Simulation summary

rhombohedral scandium copper carbide Sc2Cu2C (space group R-3m), at the lattice parameters of Sc2Ag2C; r²SCAN; D(E) averaged from about 0.2 eV below to about 0.2 eV above EF: 0.422 states/eV per atom; Drude ħω_p (rms average over x, y and z): 3.001 eV; bare in-plane plasma frequency ωp,ab: 3.426 eV; Drude ħω_p (c-axis component): 1.881 eV; ρ0λ averaged over transport directions: 22.60 10⁻¹⁶ Ω m²; ρλ figure of merit for basal-plane transport: 17.89 10⁻¹⁶ Ω m²
tetragonal samarium copper germanide SmCu2Ge2 (space group I4/mmm); WC (remark: not the ground state); D(E) averaged from about 0.2 eV below to about 0.2 eV above EF: 2.000 states/eV per atom; near-EF spin polarization: 84.29 %; maximum local spin moment: 5.504 Bohr magnetons
hexagonal niobium phosphide Nb2P3 (space group P-6m2); r2SCAN+SOC; D(E) averaged from about 0.2 eV below to about 0.2 eV above EF: 0.707 states/eV per atom
tetragonal titanium carbide Ti4C5 (space group I4/m); AM05; D(E) averaged from about 0.2 eV below to about 0.2 eV above EF: 0.372 states/eV per atom
tetragonal Mg-Ni-Ga compound MgNi2Ga (space group P4/mmm); DFT-LDA; D(E) averaged from about 0.2 eV below to about 0.2 eV above EF: 0.549 states/eV per atom; mean carrier speed at the Fermi energy: 4.981 10⁵ m/s
AlB2-type TiB2 (space group P6/mmm), +2.4% biaxial strain in the (10-10) plane, other dimensions held; r2SCAN-L; D(E) averaged from about 0.2 eV below to about 0.2 eV above EF: 0.149 states/eV per atom; strain-induced change in total energy: 18.31 meV atom⁻¹; average in-plane normal stress (+ tensile, − compressive): 14.10 GPa
TaW2Mo2C5 (space group P3m1); r2SCAN+SOC; D(E) averaged from about 0.2 eV below to about 0.2 eV above EF: 0.263 states/eV per atom
RuPt2 (space group P-3m1); GGA-PBEsol; D(E) averaged from about 0.2 eV below to about 0.2 eV above EF: 1.252 states/eV per atom; mean carrier speed at the Fermi energy: 4.160 10⁵ m/s; G_Hill: 122.8 GPa; polycrystalline Young's modulus (Hill): 324.9 GPa; C11: 487.8 GPa; C12: 235.1 GPa
NbMo2Pt (space group P4/mmm); AM05; D(E) averaged from about 0.2 eV below to about 0.2 eV above EF: 1.020 states/eV per atom; mean carrier speed at the Fermi energy: 4.951 10⁵ m/s
TiCr2Mn (space group F-43m); r²SCAN; D(E) averaged from about 0.2 eV below to about 0.2 eV above EF: 0.692 states/eV per atom; mean carrier speed at the Fermi energy: 3.990 10⁵ m/s
hexagonal scandium nitride Sc2N (space group P63mc), biaxially strained by +3.6% in the (11-20) plane; HSE; D(E) averaged from about 0.2 eV below to about 0.2 eV above EF: 0.564 states/eV per atom; strain-induced change in total energy: 28.51 meV atom⁻¹; average in-plane normal stress (+ tensile, − compressive): 7.498 GPa
trigonal TiWSe2Te2 (space group P3m1), at the lattice parameters of NbWSe2Te2; SCAN+rVV10; D(E) averaged from about 0.2 eV below to about 0.2 eV above EF: 0.264 states/eV per atom
monoclinic SnSi4Ge2C (space group Pm); r²SCAN; D(E) averaged from about 0.2 eV below to about 0.2 eV above EF: 0.103 states/eV per atom
SrLa (space group P4/nmm), on the lattice of CaLa; revTPSS; D(E) averaged from about 0.2 eV below to about 0.2 eV above EF: 1.158 states/eV per atom
tetragonal Ta-W-Mo compound Ta3W2Mo (space group P4/mmm); SG4; D(E) averaged from about 0.2 eV below to about 0.2 eV above EF: 0.716 states/eV per atom
TiNbAl4 (space group F-43m); GGA-PBEsol; D(E) averaged from about 0.2 eV below to about 0.2 eV above EF: 0.480 states/eV per atom; G_Hill: 98.85 GPa; polycrystalline Young's modulus (Hill): 237.6 GPa; C11: 275.9 GPa; C12: 61.08 GPa; C44: 93.52 GPa
rhombohedral tantalum boride Ta2B (space group R3m), at the lattice parameters of Zr2B; HSE; D(E) averaged from about 0.2 eV below to about 0.2 eV above EF: 0.633 states/eV per atom
tetragonal W-Ru compound WRu3 (space group I4/mmm); rev-vdW-DF2; D(E) averaged from about 0.2 eV below to about 0.2 eV above EF: 0.848 states/eV per atom; mean carrier speed at the Fermi energy: 4.958 10⁵ m/s
cubic Ti-Nb-Pt compound Ti2NbPt (space group Fm-3m); AM05; D(E) averaged from about 0.2 eV below to about 0.2 eV above EF: 0.991 states/eV per atom; mean carrier speed at the Fermi energy: 2.850 10⁵ m/s
rhombohedral ordered NbGa0.5Al1.5 (space group R-3m); r²SCAN; D(E) averaged from about 0.2 eV below to about 0.2 eV above EF: 0.542 states/eV per atom
tetragonal copper zirconium arsenide CuZr2As3 (space group P-4m2); N12; D(E) averaged from about 0.2 eV below to about 0.2 eV above EF: 0.381 states/eV per atom; G_Hill: 56.08 GPa; polycrystalline Young's modulus (Hill): 146.4 GPa; C11: 196.5 GPa; C12: 92.71 GPa; C13: 87.70 GPa
HfNb5 (space group C2/m), on the lattice of TiNb5; HLE17; D(E) averaged from about 0.2 eV below to about 0.2 eV above EF: 1.501 states/eV per atom
rhombohedral Mg2SbN (space group R-3m), at the lattice parameters of Mg2BiN; r²SCAN; D(E) averaged from about 0.2 eV below to about 0.2 eV above EF: 0.111 states/eV per atom
TaW7 (space group P4/mmm); HSE (remark: doubtful); D(E) averaged from about 0.2 eV below to about 0.2 eV above EF: 0.279 states/eV per atom
cubic Co-Ti-Al compound Co4Ti3Al (space group Im-3m); optB88-vdW; D(E) averaged from about 0.2 eV below to about 0.2 eV above EF: 0.925 states/eV per atom; near-EF spin polarization: 20.17 %; maximum local spin moment: 0.496 Bohr magnetons
Pt3Ni2Au (space group P4/mmm), at 7.5 GPa; AM05; D(E) averaged from about 0.2 eV below to about 0.2 eV above EF: 1.294 states/eV per atom; near-EF spin polarization: -31.88 %; maximum local spin moment: 0.643 Bohr magnetons
orthorhombic Al-Ni-Cu compound AlNiCu2 (space group Pmm2), at the lattice parameters of IrNiCu2; r2SCAN+rVV10; D(E) averaged from about 0.2 eV below to about 0.2 eV above EF: 0.413 states/eV per atom; mean carrier speed at the Fermi energy: 5.861 10⁵ m/s
tetragonal ordered Hf0.25Zr0.75C (space group I4/mmm); HSE; D(E) averaged from about 0.2 eV below to about 0.2 eV above EF: 0.085 states/eV per atom
ScPtAl (space group P-62m); HSE; D(E) averaged from about 0.2 eV below to about 0.2 eV above EF: 0.550 states/eV per atom
orthorhombic Pt-Zn compound Pt3Zn5 (space group Cmmm); DFT-LDA; D(E) averaged from about 0.2 eV below to about 0.2 eV above EF: 0.259 states/eV per atom
monoclinic Ba-Ni-Al compound BaNi2Al2 (space group C2/m); r²SCAN; D(E) averaged from about 0.2 eV below to about 0.2 eV above EF: 0.603 states/eV per atom; Drude ħω_p (rms average over x, y and z): 3.340 eV; ρ0λ averaged over transport directions: 19.56 10⁻¹⁶ Ω m²
VAu4 (space group I4/mmm), +3% biaxial strain in the (001) plane; r²SCAN; D(E) averaged from about 0.2 eV below to about 0.2 eV above EF: 0.624 states/eV per atom; strain-induced change in total energy: 10.69 meV atom⁻¹; average in-plane normal stress (+ tensile, − compressive): 3.185 GPa